Calculated properties

N on O's site next to N on O's site in alpha-Al2O3 [R-3c] (charge -1, spin 1/2, about C1 symmetry, nucleus: N with 4 Al at 1.84 to 1.99 Å, part of the defect, 2.61 Å from the atom with the most spin) was studied in DD-PBE0 on HSE06 geometries, where its isotropic hyperfine parameter A<sub>iso</sub> of ¹⁴N equals 19.7 MHz, its dipolar hyperfine coupling T of ¹⁴N (A∥ = A<sub>iso</sub> + 2T) equals 12.3 MHz, its ¹⁴N NQCC equals 2.12 MHz and its integrated spin magnetization in the atom's Voronoi volume equals 0.234 electrons.
As at the N position (As<sub>N</sub>) in β-silicon nitride [P6<sub>3</sub>/m, No. 176] (charge -3, spin 1/2, on the N site with 3 Si at a mean 1.74 Å, about C1 symmetry, nucleus: N with 3 Si at 1.70 to 1.82 Å, 4.11 Å from the atom with the most spin) was studied in r2SCAN on HSE06 geometries (remark: this charge is never the stable one; in a test radical the isotropic part was over 25% off the all-electron value), where its isotropic hyperfine parameter A<sub>iso</sub> of ¹⁴N equals 19.4 MHz and its dipolar hyperfine coupling T of ¹⁴N (A∥ = A<sub>iso</sub> + 2T) equals 2.31 MHz.
Ti at an interstitial site (Ti<sub>i</sub>) in wurtzite gallium nitride (charge +2, spin 1, about C3v symmetry, nucleus: N with 4 Ga at 1.98 to 2.02 Å and 1 Ti at 2.34 Å, 2.34 Å from the atom with the most spin, mean of 3 alike) was studied in PBEsol on HSE06 geometries, where its isotropic hyperfine parameter A<sub>iso</sub> of ¹⁴N equals 4.17 MHz, its dipolar hyperfine coupling T of ¹⁴N (A∥ = A<sub>iso</sub> + 2T) equals 0.93 MHz, its ¹⁴N NQCC equals 0.53 MHz and its integrated spin magnetization in the atom's Voronoi volume equals 0.050 electrons.
Within PBEsol on HSE06 geometries, N at an interstitial site (N<sub>i</sub>) in 4H-silicon carbide (4H polytype, charge +2, spin 1/2, about Cs symmetry, nucleus: N with 1 C at 1.27 Å and 2 Si at 1.84 Å, part of the defect and with the most spin) is found to have an isotropic hyperfine parameter A<sub>iso</sub> of ¹⁴N of 10.7 MHz, a dipolar hyperfine coupling T of ¹⁴N (A∥ = A<sub>iso</sub> + 2T) of 21.6 MHz, a ¹⁴N NQCC of 1.98 MHz and an integrated spin magnetization in the atom's Voronoi volume of 0.387 electrons.
Within PBEsol on HSE06 geometries, F at the O position complexed with a Si vacancy defect (F<sub>O</sub>–Vac<sub>Si</sub>) in sinoite (disilicon dinitride oxide) (charge -2, spin 1/2, about C1 symmetry, nucleus: N with 2 Si at 1.62 Å, 3.11 Å from the atom with the most spin) is found to have an isotropic hyperfine parameter A<sub>iso</sub> of ¹⁴N of 11.2 MHz, a dipolar hyperfine coupling T of ¹⁴N (A∥ = A<sub>iso</sub> + 2T) of 2.94 MHz and an integrated spin magnetization in the atom's Voronoi volume of 0.066 electrons.
Within HSE06, N at the O position complexed with Cu at an interstitial site (N<sub>O</sub>–Cu<sub>i</sub>) in quartz (silica) [P3<sub>2</sub>21, No. 154] (charge -1, spin 1/2, about C1 symmetry, nucleus: N with 2 Si at 1.64 Å and 1 Cu at 1.90 Å, part of the defect, 1.9 Å from the atom with the most spin) (remark: this charge is never the stable one) is found to have an isotropic hyperfine parameter A<sub>iso</sub> of ¹⁴N of 12.9 MHz, a dipolar hyperfine coupling T of ¹⁴N (A∥ = A<sub>iso</sub> + 2T) of 1.69 MHz, a ¹⁴N NQCC of -1.49 MHz, an EFG asymmetry parameter η of 0.42, an integrated spin magnetization in the atom's Voronoi volume of 0.030 electrons and a l = 0 projected spin population in the atom's PAW sphere of 0.005 electrons.
C on B's site in BN [F-43m] (charge 0, spin 1/2, about C3v symmetry, nucleus: N with 3 B at 1.49 Å, 2.04 Å from the atom with the most spin) was studied in HSE06 (remark: this charge is never the stable one), where its isotropic hyperfine parameter A<sub>iso</sub> of ¹⁴N equals 78.6 MHz, its dipolar hyperfine coupling T of ¹⁴N (A∥ = A<sub>iso</sub> + 2T) equals 10.8 MHz, its ¹⁴N NQCC equals -1.46 MHz, its EFG asymmetry parameter η equals 0.00, its integrated spin magnetization in the atom's Voronoi volume equals 0.194 electrons and its l = 0 projected spin population in the atom's PAW sphere equals 0.027 electrons.
Interstitial N in bixbyite In2O3 [Ia-3] (charge 0, spin 1/2, about C1 symmetry, nucleus: N with 1 O at 1.34 Å and 3 In at 2.13 to 2.40 Å, part of the defect and with the most spin) was studied in HSE06, where its isotropic hyperfine parameter A<sub>iso</sub> of ¹⁴N equals 18.3 MHz, its dipolar hyperfine coupling T of ¹⁴N (A∥ = A<sub>iso</sub> + 2T) equals 28.2 MHz, its ¹⁴N NQCC equals -5.61 MHz, its EFG asymmetry parameter η equals 0.57, its integrated spin magnetization in the atom's Voronoi volume equals 0.547 electrons and its l = 0 projected spin population in the atom's PAW sphere equals 0.013 electrons.
Within DD-PBE0 on HSE06 geometries, P on N's site in wurtzite AlN [P63mc] (charge +3, spin 1/2, about C1 symmetry, nucleus: N with 4 Al at 1.83 to 1.91 Å, 3.19 Å from the atom with the most spin, mean of 2 alike) (remark: a lower, rearranged state exists) is found to have an isotropic hyperfine parameter A<sub>iso</sub> of ¹⁴N of 8.24 MHz, a dipolar hyperfine coupling T of ¹⁴N (A∥ = A<sub>iso</sub> + 2T) of 4.00 MHz, a ¹⁴N NQCC of 0.41 MHz and an integrated spin magnetization in the atom's Voronoi volume of 0.075 electrons.
N at the O position complexed with N at the O position (N<sub>O</sub>–N<sub>O</sub>) in IGZO [P2/m, No. 10] (Ga and Zn ordered in rows, charge +3, spin 1/2, on the O site with 2 Ga and 2 Zn at a mean 1.99 Å and the O site with 1 Ga and 3 In at a mean 2.15 Å, about Cs symmetry, nucleus: N with 1 N at 1.18 Å and 1 In at 2.35 Å, part of the defect and with the most spin) was studied in r2SCAN on HSE06 geometries (remark: in a test radical the isotropic part was over 25% off the all-electron value), where its isotropic hyperfine parameter A<sub>iso</sub> of ¹⁴N equals 21.2 MHz and its dipolar hyperfine coupling T of ¹⁴N (A∥ = A<sub>iso</sub> + 2T) equals 27.1 MHz.
Within PBEsol on HSE06 geometries, As on Si's site next to interstitial N in diamond cubic Si [Fd-3m] (charge +1, spin 1/2, about C1 symmetry, nucleus: N with 3 Si at 1.74 to 1.79 Å, part of the defect, 1.74 Å from the atom with the most spin) (remark: this charge is never the stable one) is found to have an isotropic hyperfine parameter A<sub>iso</sub> of ¹⁴N of 4.80 MHz, a dipolar hyperfine coupling T of ¹⁴N (A∥ = A<sub>iso</sub> + 2T) of 0.61 MHz, a ¹⁴N NQCC of -2.14 MHz and an integrated spin magnetization in the atom's Voronoi volume of 0.014 electrons.
Within PBEsol on HSE06 geometries, N on O's site in anatase TiO2 [I41/amd] (charge 0, spin 1/2, about C2v symmetry, nucleus: N with 3 Ti at 1.98 to 2.07 Å, part of the defect and with the most spin) (remark: this charge is never the stable one) is found to have an isotropic hyperfine parameter A<sub>iso</sub> of ¹⁴N of 13.2 MHz, a dipolar hyperfine coupling T of ¹⁴N (A∥ = A<sub>iso</sub> + 2T) of 30.7 MHz, a ¹⁴N NQCC of 5.51 MHz and an integrated spin magnetization in the atom's Voronoi volume of 0.719 electrons.
Within r2SCAN on HSE06 geometries, N on O's site next to a vacancy of Zn in wurtzite ZnO [P63mc] (charge +1, spin 1, about C1 symmetry, nucleus: N with 1 O at 1.24 Å and 3 Zn at 2.14 to 2.19 Å, part of the defect and with the most spin) (remark: in a test radical the isotropic part was over 25% off the all-electron value) is found to have an isotropic hyperfine parameter A<sub>iso</sub> of ¹⁴N of 23.4 MHz and a dipolar hyperfine coupling T of ¹⁴N (A∥ = A<sub>iso</sub> + 2T) of -11.9 MHz.
Interstitial N in HfZrO4 [Pc] (polar orthorhombic phase, Hf and Zr in alternate (001) planes, charge 0, spin 1/2, about C1 symmetry, nucleus: N with 1 O at 1.34 Å, 1 Hf at 2.11 Å and 2 Zr at 2.12 to 2.89 Å, part of the defect and with the most spin) was studied in HSE06, where its isotropic hyperfine parameter A<sub>iso</sub> of ¹⁴N equals 25.4 MHz, its dipolar hyperfine coupling T of ¹⁴N (A∥ = A<sub>iso</sub> + 2T) equals 37.3 MHz, its ¹⁴N NQCC equals -6.17 MHz, its EFG asymmetry parameter η equals 0.57, its integrated spin magnetization in the atom's Voronoi volume equals 0.696 electrons and its l = 0 projected spin population in the atom's PAW sphere equals 0.018 electrons.
Within HSE06, N at the O position complexed with H at an interstitial site (N<sub>O</sub>–H<sub>i</sub>) in m-hafnia (charge -1, spin 1/2, on the O site with 3 Hf at a mean 2.08 Å, about C1 symmetry, nucleus: N with 1 H at 1.03 Å and 3 Hf at 2.10 to 2.17 Å, part of the defect, 2.15 Å from the atom with the most spin) (remark: this charge is never the stable one) is found to have an isotropic hyperfine parameter A<sub>iso</sub> of ¹⁴N of -0.22 MHz, a dipolar hyperfine coupling T of ¹⁴N (A∥ = A<sub>iso</sub> + 2T) of -0.13 MHz, a ¹⁴N NQCC of 2.77 MHz, an EFG asymmetry parameter η of 0.11, an integrated spin magnetization in the atom's Voronoi volume of 0.004 electrons and an atomic p spin population ρ<sub>p</sub> (PAW sphere) of -0.003 electrons.